tetragonal BaO₃Ti (P4mm), La atom occupying a Ba lattice site, chemical potentials referenced to the elemental phases by rev-vdW-DF2 with HSE06 band edges (remark: the perfect host is probably unstable at 0 K; not checked against measurements) => formation energy with the Fermi level at midgap -2.29 eV, preferred defect charge q with the electron chemical potential at mid-gap 1 e
B₃V₂ (Cmcm) by TASK (remark: not checked against measurements) => spin-summed Fermi surface area 30.1 Å⁻², mean Fermi velocity vF 4.55 ×10⁵ m/s, Fermi-level DOS per atom 0.378 states/(eV atom)
gaseous VO(NH2)3, name: triamidooxovanadium by ωB97X-D3(BJ) => stockholder (Hirshfeld) charge on V 0.54 e, stockholder (Hirshfeld) charge on O -0.31 e, stockholder (Hirshfeld) charge on each amido group -0.08 e
aqueous cleavage of the Ga-O bond of Ga(OH)2(H2O)-OSn(OH)3 (a cluster model of an oxide of In, Ga, Zn or Sn, such as IGZO or ITO) by water, hydrolysis in pure water, 3 additional explicit water molecules by ωB97M-V/SMD//B3LYP-D4 (remark: this method missed its lab check; includes the metal's uptake of water; the metal may hold too few waters; forms with a further bridge, which can be much lower, were left out) => relative Gibbs energy of the pre-reactive complex (25 °C, separated reactants as zero) -44.2 kJ/mol, Gibbs free energy of activation for Ga–O bond cleavage at 25 °C relative to the separated reactants -15.5 kJ/mol, Gibbs free energy of the product complex relative to the separated reactants at 25 °C -36.7 kJ/mol
clean Ru(0001), H2 adsorbed on a full inhibitor layer of HCOOH (bound by HCOOH → CHO2* + ½ H2; 7.6 per nm²), in-plane cell area 1.57 nm², pressure of the gas 10 Pa by transition-state theory on r2SCAN+rVV10 (remark: this method missed its lab check on layers' densities and losses) => log10 of the fractional coverage of physisorbed or chemisorbed intact molecules in equilibrium with the gas at 250 °C, not counting reactions -7.3
amorphous SiO2 with 4.1 OH per nm², band of the bend of OH bonded to Si (the highest in wavenumber of 3 such; one mode per cell) at the reacting site after the step O-H* + SiMe3Cl → O-SiMe3* + HCl, 1.5 nm² cell by r2SCAN+rVV10 (remark: such values missed their lab check in r2SCAN+rVV10; one small patch, and a learned potential made the glass; the product may have lower forms) => harmonic wavenumber 1161 1/cm, harmonic frequency ω of the deuterated analog (D for H) 840 1/cm
CH₃NH on Si-terminated h-MoSi₂(101̄1) by RPBE//rev-vdW-DF2 (remark: the same calculation in rev-vdW-DF2 missed its lab check) => formation energy w.r.t. CH₄(g) + NH₃(g) + H₂(g) 0.51 eV
amorphous In-Ga-Zn oxide (In:Ga:Zn = 2:2:1), Zn atom (bonded to 5 O at 1.93 to 2.30 Å), defect-free, quenched sample 8 by r2SCAN with semicore states (remark: such values missed their lab check; a learned potential made the glass) => ⁶⁷Zn NMR quadrupolar coupling parameter C_Q -26.8 MHz
the reaction MoBr2* → MoBr* + Br* on Mo(110) precovered with 23.2 B per nm², 1.12 nm² cell by harmonic transition-state theory on optB88-vdW//rev-vdW-DF2 (remark: the same calculation in rev-vdW-DF2 missed its lab check on clean surfaces' barriers; no saddle, as the path falls straight to the products) => log10 of the forward rate coefficient in s⁻¹ at 200 °C 12.4, log10 of the forward rate coefficient in s⁻¹ at 300 °C 12.4, log10 of the forward rate coefficient in s⁻¹ at 400 °C 12.4, log10 of the reverse rate constant in s⁻¹ at 300 °C, per site at unit coverages 8.8
amorphous In-Ga-Zn oxide (In:Ga:Zn = 2:1:1), O atom (neighbours Ga at 1.89 Å (which has 4 O), In at 2.14 Å (5 O), In at 2.15 Å (5 O); 2.33 Å from the defect) at an O vacancy holding one H (charge -1; as H on metal; the missing O was bonded to 1 In, 1 Ga and 1 Zn; nearest metals In at 2.2 Å, In at 2.6 Å, Ga at 3.3 Å, Zn at 3.6 Å and Ga at 3.8 Å) by LAK ΔSCF on r2SCAN geometries (remark: not checked against measurements; a learned potential made the glass; it may ionize in a larger cell; metals trap two of the electrons, and in HSE06 such forms are almost never as stable as charge +1; includes a lasting rearrangement of the glass; without the cell's charged background, about 0.2 eV higher per unit of positive charge) => O 1s core-level binding energy shift relative to the O average in the defect-free film 0.25 eV
gas-phase reaction GeH3(NHtBu) → GeH2 + tBuNH2 by CCSD(T)//PBE0-D3(BJ) (remark: not checked against measurements) => ΔH‡_298K for a single step 224.6 kJ/mol
unsupported (1̄01) nanosheet comprising 8 cationic layers of m-HfO₂ (P21/c), 5 H₂O adsorbed on each surface per 35 Å² cell by r2SCAN+rVV10 (remark: not checked against measurements) => surface stress fxx (x along the 5.18 Å cell edge, tensile > 0) -0.10 N/m, in-plane surface stress normal to the 5.18 Å lattice vector (positive = tensile) 1.53 N/m, surface shear stress magnitude along the 5.18 Å cell vector 0.14 N/m